{"formula": "NbTaHfC3", "sg": "#156", "xc": "r²SCAN", "formation energy [eV per atom]": -0.88}
{"formula": "Y3TaS7", "sg": "Cmcm", "xc": "r2SCAN+D3(BJ)", "remark": "doubtful: it includes the strain energy of another functional's geometry", "formation energy [eV per atom]": -1.99}
{"formula": "AuLaO3", "sg": "#167", "xc": "r²SCAN", "formation energy [eV per atom]": -1.78}
{"formula": "In3As2Sb", "sg": "#31", "xc": "GGA-PBEsol", "formation energy [eV per atom]": -0.14}